DFT results

1. Br5MnRb3 (space group I4/mcm): r²SCAN+U+rVV10 shifted to the HSE06 gap direct optical absorption onset E_onset at 1 μm⁻¹ 5.00 eV, calculated onset energy in excess of the band gap Eg 0.14 eV, direct optical absorption onset E_onset at 10 μm⁻¹ 5.16 eV, α_direct at λ = 589 nm 0.00 per μm, photovoltaic efficiency limit of a 0.5 μm film from direct optical transitions 0.0 %
2. GeSb3Se6 (space group R3), recoil-free γ-ray resonance absorption by antimony-121: r²SCAN+rVV10 ⟨δ⟩ relative to InSb -4.71 mm/s
3. Sb2Sc3 (space group Pnma): r2SCAN meta-GGA N(EF) 0.68 per eV per atom
4. Al3C3Nb4Sc2 (space group C2/c): r2SCAN meta-GGA number of electrons in occupied 3d states per Sc atom 1.7, centroid of the occupied Sc 3d PDOS (EF = 0) -2.35 eV, number of electrons in occupied 4d states per Nb atom 4.1, centroid of the occupied Nb 4d PDOS (EF = 0) -3.06 eV, number of electrons in occupied 3p states per Al atom 2.4, centroid of the occupied Al 3p PDOS (EF = 0) -3.00 eV
5. Fr2Pd3S4 (space group Fmmm): r²SCAN+rVV10 hole effective mass along b 3.7 mₑ, hole effective mass along the c axis 3.9 mₑ, hole effective mass along [100] 4.0 mₑ
6. SrNi2IrGa4 (space group R-3m): r2SCAN meta-GGA number of electrons in occupied 4p states per Ga atom 2.4, centroid of the occupied Ga 4p PDOS (EF = 0) -3.52 eV
7. Mg3In (space group Pmmm): r2SCAN meta-GGA number of electrons in occupied 5s states per In atom 1.6, centroid of the occupied In 5s PDOS (EF = 0) -5.46 eV, number of electrons in occupied 5p states per In atom 3.3, centroid of the occupied In 5p PDOS (EF = 0) -2.74 eV
8. K4MnNp3S8 (space group R-3m): r²SCAN+rVV10 calculated E_gap 0.00 eV
9. AuTiS2 (space group R-3m): r2SCAN meta-GGA G 37.0 GPa, elastic modulus (E) 97.7 GPa, transverse contraction ratio 0.32, mass density 6.80 g/cm³, bulk modulus under hydrostatic loading 77.8 GPa, AU 2.6
10. AgAl2Au2Y (space group P-3m1): r2SCAN meta-GGA distance between the nearest gold and aluminum atoms 2.57 Å, distance between the nearest silver and aluminum atoms 2.81 Å, distance between the nearest yttrium and gold atoms 3.12 Å
11. CaCl4Zn (space group I41/a): r2SCAN meta-GGA E_form -2.05 eV per atom
12. KMnCl4 (space group C2/c): r²SCAN+U+rVV10 distance between the nearest manganese and chlorine atoms 2.28 Å, distance between the nearest potassium and chlorine atoms 3.07 Å